Simulation summary

Q: What does r2SCAN+rVV10 give for a (100) slab of Rb2MnHgCl6 (space group Fm-3m) (10.8 Å slab) (remark: not the ground state)?
A: The ionization energy is 5.68 eV.

Q: What does PET-OMat-S (machine-learned potential) give for a (11-20) slab of CoPt3Ni3 (space group R3m) (4.0 Å slab)?
A: The surface energy is 2.17 J/m².

Task: estimate the PBEsol result for Ag4TeSe3S2 (space group Cm).
Answer: density of states within about 0.4 eV of the Fermi level 0.453 states/eV per atom

Task: estimate the r2SCAN+rVV10 result for a (11-20) slab of In4AlN3P2 (space group R3m) (5.5 Å slab).
Answer: electron affinity 4.42 eV

Task: estimate the r2SCAN result for an I_{Se} center in Nb3MnSe6 (space group P6322) (1 of 24 replaced).
Answer: lattice constant a 6.089 Å, lattice constant c 13.28 Å, mean distance from the doped site to its 4 nearest neighbours 2.889 Å and change in volume per atom 1.231 %

Task: estimate the PBEsol result for a V_{Pd}^{0} center (site 1 of 3) in Sr2MgPd4Sb3 (space group P-4m2) (supercell size: 30 atoms, reference: pure elements).
Answer: formation energy 1.16 eV

Q: What does r2SCAN+SOC give for a Pt_{Zn}^{0} center in WPt6Zn (space group P4/mmm) (supercell size: 32 atoms, reference: pure elements)?
A: The formation energy is 1.67 eV.

Task: estimate the r2SCAN result for Sb substituting for Hg in Mg2CdHgSe4 (space group P1) (1 in 4).
Answer: net spin moment of the cell 1 μB and largest spin moment on one atom 0.376 μB

Task: estimate the r2SCAN result for a Sn_{As} center in filled skutterudite LaRu4As12 (space group Im-3) (1 of 24 replaced).
Answer: density of states within about 0.4 eV of the Fermi level 0.413 states/eV per atom

Task: estimate the BEEF-vdW result for Ta2Ti3C5 (space group R-3m).
Answer: density of states within about 0.4 eV of the Fermi level 0.278 states/eV per atom

Task: estimate the PBEsol result for Rh3NiZn4 (space group P4/mmm).
Answer: density of states within about 0.4 eV of the Fermi level 0.688 states/eV per atom, shear modulus (Hill average) 80.77 GPa, Young's modulus (Hill average) 212.6 GPa, elastic constant C11 250.6 GPa, elastic constant C12 164.0 GPa and elastic constant C13 161.8 GPa

Q: What does r2SCAN give for the (100) surface of Au7CuAl2 (space group I4/mmm) (6.2 Å film) (remark: doubtful)?
A: The density of states within about 0.2 eV of the Fermi level is 0.321 states/eV per atom.

Q: What does HSE12 give for a film with its surfaces parallel to the (100) planes of KMnF3 (potassium manganese trifluoride) (thickness ~9 Å, Br replacing the outermost F atoms)?
A: The ionization energy is 7.65 eV.

Task: estimate the HSE06 result for K3H2F (space group Immm).
Answer: calculated band gap 4.86 eV

Task: estimate the SevenNet-0 (machine-learned potential) result for Mn substituting for Mo in TaWMo2N4 (space group P-3m1) (1 in 8).
Answer: substitution energy 0.28 eV

Task: estimate the HSEsol result for a (100) slab of SrRu2SiP (space group I4mm) (6.2 Å slab) (remark: doubtful: it includes the strain energy of another functional's geometry).
Answer: surface energy 2.01 J/m²

Task: estimate the r2SCAN result for CuAuB2S4 (space group P1) (remark: doubtful).
Answer: electron effective mass 0.74 electron masses

Task: estimate the rSCAN result for a (010) slab of Al2O3 (aluminum oxide) (space group P21/c) (18.0 Å slab) (remark: doubtful: it includes the strain energy of another functional's geometry).
Answer: surface energy 1.38 J/m²
In the lab, Al2O3 (phase not stated) shows a mean surface energy of 0.905 J/m² (polycrystal).

Task: estimate the r2SCAN result for GdAuSn (space group P63mc).
Answer: magnetic moment 2.35 μB per atom

Task: estimate the LDA+U+SOC result for a Mn_{Ni} center in NiTa2O6 (nickel tantalate) (space group P42/mnm) (1 of 4 replaced).
Answer: net spin moment of the cell 10.98 μB, largest spin moment on one atom 4.545 μB and largest orbital moment on one atom, in size 0.261 μB

Q: What does HSE06 give for a (010) slab of Ag3Zn3Ga2 (space group C2/m) (8.5 Å slab)?
A: The work function is 4.13 eV.

Q: What does r2SCAN give for the (010) surface of In3NAsSb (space group Cm) (6.1 Å film)?
A: The electron affinity is 4.25 eV.

Task: estimate the LAK result for a S_{i}^{0} center in MgSnS2 (space group Pmmm) (supercell size: 24 atoms, reference: pure elements) (remark: doubtful: it includes the strain energy of another functional's geometry).
Answer: formation energy 1.16 eV

Q: What does HSE06 give for CaIn2Te3S (space group C2)?
A: The calculated band gap is 1.89 eV.

Task: estimate the PBEsol result for an I_{Br} center in zinc-blende lithium bromide (1 of 27 replaced).
Answer: calculated widest gap near the Fermi level 4.551 eV and calculated gap between filled and empty levels 4.551 eV
As measured, undoped LiBr (NaCl structure, Fm-3m) has a band gap of 7.6 eV.

Q: What does r2SCAN give for Pb substituting for In (site 1 of 2) in In2GaAl3P6 (space group P3m1) (1 in 6)?
A: The lattice constant a is 3.958 Å, the lattice constant c is 19.75 Å, the mean distance from the doped site to its 4 nearest neighbours is 2.658 Å and the change in volume per atom is 1.075 %.

Task: estimate the PBEsol+SOC result for a (110) slab of BaSr2CrF8 (space group P-1) (3.5 Å slab).
Answer: ionization energy 4.70 eV

Q: What does r2SCAN give for a (110) slab of GaAlBi2 (space group I-42d) (4.5 Å slab)?
A: The electron affinity is 3.64 eV.

Q: What does HSE06 give for a Co_{Ni} center (13-fold site) in Ni8N (space group Fm-3m) (1 of 32 replaced) (remark: doubtful: the cells may be in different spin or electronic states, so their differences needn't come from the stated change)?
A: The density of states within about 0.4 eV of the Fermi level is 0.261 states/eV per atom, the spin polarisation near the Fermi level is -32.25 %, the net spin moment of the cell is 22.83 μB and the largest spin moment on one atom is 1.575 μB.

Q: What does HSE06 give for Nb6CuP2 (space group P-62m)?
A: The calculated band gap is 0.00 eV.

Task: estimate the r2SCAN result for a (11-20) slab of Sc2SiSe (space group R-3m) (7.6 Å slab).
Answer: mean distance to the nearest neighbour 2.631 Å, distance between the film's outermost nuclei 6.052 Å and shortest distance between two atoms 2.558 Å

Task: estimate the r2SCAN result for Mg5Pt20Zn13Sn2 (space group P1) (distant pair).
Answer: shortest distance between the two Sn atoms 4.583 Å